Computed values

formula, symmetry, system, theory, remark, result
β-Si3N4, P63/m, "S on N's site, 2c (on the threefold axis) N site, charge -1, no free-carrier scattering, 1e20 defects/cm³, averaged over directions", r²SCAN + T-matrix and Boltzmann transport, this method missed its lab check on dopants that give free carriers; this method makes the pure crystal's conductivity far too high, lattice thermal conductivity at 300 K (with only the defect's mass change) 168 W/(m K)
4H-SiC, -, "Re-on-C substitution, 4H polytype, quasi-cubic (k) C site, charge +3, Re relaxed off the site, no free-carrier scattering, 1e20 defects/cm³, averaged over directions", PBEsol (partly with r²SCAN force constants) + T-matrix and Boltzmann transport, "the same calculation in r2SCAN missed its lab check on dopants that give free carriers; from a small supercell, whose images affect the defect strongly", lattice thermal conductivity at 300 K (with only the defect's mass change) 126 W/(m K)
β-Ga2O3, C2/m, "interstitial C, charge +4, no free-carrier scattering, 1e20 defects/cm³, averaged over directions", HSE06 (partly with r²SCAN force constants) + T-matrix and Boltzmann transport, "the same calculation in r2SCAN missed its lab check on dopants that give free carriers; the defect's scattering is probably a little low; rough, as a distortion around the defect is nearly unstable", lattice thermal conductivity at 300 K (free paths limited by boundaries to 20 nm) 3.98 W/(m K); lattice thermal conductivity at 300 K (free paths limited by boundaries to 100 nm) 5.38 W/(m K); lattice thermal conductivity at 300 K (free paths limited by boundaries to 1000 nm) 7.05 W/(m K)
wurtzite AlN, P63mc, "Ir on Al's site, charge -1, 3 unpaired electrons, no free-carrier scattering, averaged over directions", PBEsol (partly with r²SCAN force constants) + T-matrix and Boltzmann transport, the same calculation in r2SCAN missed its lab check on dopants that give free carriers; the defect's scattering is probably a little low; leaves out scattering by the defect's spin or reorientation, lattice thermal conductivity at 300 K (1e17 defects/cm³) 309 W/(m K); lattice thermal conductivity at 300 K (1e18 defects/cm³) 292 W/(m K); lattice thermal conductivity at 300 K (1e19 defects/cm³) 233 W/(m K); lattice thermal conductivity at 300 K (1e20 defects/cm³) 102 W/(m K); lattice thermal conductivity at 300 K (1e21 defects/cm³) 23.0 W/(m K)
hexagonal GaN, -, "Al interstitial, charge +1, no free-carrier scattering, 1e20 defects/cm³, averaged over directions", PBEsol (partly with r²SCAN force constants) + T-matrix and Boltzmann transport, "the same calculation in r2SCAN missed its lab check on dopants that give free carriers; the defect's scattering is probably a little low; rough, as an atom is too loosely held to be harmonic", "lattice thermal conductivity at 300 K (with only the defect's force-constant change, as if it had no mass) 81.6 W/(m K)"
cubic In2O3, -, "Ba-on-In substitution, S6-symmetric In site, charge -1, no free-carrier scattering, 1e20 defects/cm³", HSE06 (partly with r²SCAN force constants) + T-matrix and Boltzmann transport, "the same calculation in r2SCAN missed its lab check on dopants that give free carriers; the defect's scattering is probably a little low; rough, as an atom is too loosely held to be harmonic", lattice thermal conductivity at 300 K (with only the defect's force-constant change) 10.0 W/(m K)
c-BP, -, "H-on-P substitution, charge +2, H relaxed off the site, no free-carrier scattering, 1e20 defects/cm³", PBEsol (partly with r²SCAN force constants) + T-matrix and Boltzmann transport, "the same calculation in r2SCAN missed its lab check on dopants that give free carriers; from a small supercell, whose images affect the defect strongly", lattice thermal conductivity at 300 K (with only the defect's mass change) 336 W/(m K); lattice thermal conductivity at 300 K (with only the defect's force-constant change) 116 W/(m K)
ZnTe, F-43m, "vacancy on Zn's site, charge -2, no free-carrier scattering, 1e20 defects/cm³", r²SCAN + T-matrix and Boltzmann transport, this method missed its lab check on dopants that give free carriers; the defect's scattering is probably a little low; a lower structure may have been missed; this charge state may not be the stable one, lattice thermal conductivity at 300 K (free paths limited by boundaries to 20 nm) 2.32 W/(m K); lattice thermal conductivity at 300 K (free paths limited by boundaries to 100 nm) 4.22 W/(m K); lattice thermal conductivity at 300 K (free paths limited by boundaries to 1000 nm) 7.49 W/(m K)
c-BN, -, "Cl interstitial, charge +1, no free-carrier scattering", PBEsol (partly with r²SCAN force constants) + T-matrix and Boltzmann transport, "the same calculation in r2SCAN missed its lab check on dopants that give free carriers; the defect's scattering is probably a little low; may not be converged in the phonon mesh; from a small supercell, whose images affect the defect strongly; rough, as an atom is too loosely held to be harmonic; rough, as its distortion may be an artifact of one k-point", lattice thermal conductivity at 300 K (1e17 defects/cm³) 864 W/(m K); lattice thermal conductivity at 300 K (1e18 defects/cm³) 831 W/(m K); lattice thermal conductivity at 300 K (1e19 defects/cm³) 643 W/(m K); lattice thermal conductivity at 300 K (1e20 defects/cm³) 250 W/(m K); lattice thermal conductivity at 300 K (1e21 defects/cm³) 47.4 W/(m K)
cubic diamond (C), -, "substitutional Te, charge +1, 1 unpaired electron, no free-carrier scattering", HSE06 (partly with r²SCAN force constants) + T-matrix and Boltzmann transport, "the same calculation in r2SCAN missed its lab check on dopants that give free carriers; leaves out scattering by the defect's spin or reorientation; rough, as it's largely extrapolated to long waves; from a small supercell, whose images affect the defect strongly", lattice thermal conductivity at 300 K (1e21 defects/cm³) 70.8 W/(m K)
diamond cubic Si, Fd-3m, "Rh on Si's site, neutral, 1 unpaired electron, 1e20 defects/cm³", PBEsol (partly with r²SCAN force constants) + T-matrix and Boltzmann transport, "the same calculation in r2SCAN missed its lab check; leaves out scattering by the defect's spin or reorientation; rough, as its electronic state depends on the k-points", lattice thermal conductivity at 300 K (free paths limited by boundaries to 20 nm) 10.9 W/(m K); lattice thermal conductivity at 300 K (free paths limited by boundaries to 100 nm) 18.7 W/(m K); lattice thermal conductivity at 300 K (free paths limited by boundaries to 1000 nm) 25.5 W/(m K)
ZnInGaO4, R3m, "Be on Zn's site, ordered model, neutral, 1e20 defects/cm³", PBEsol (partly with r²SCAN force constants) + T-matrix and Boltzmann transport, "the same calculation in r2SCAN missed its lab check; the real, disordered material conducts heat much less well", lattice thermal conductivity at 300 K (along c) 15.6 W/(m K)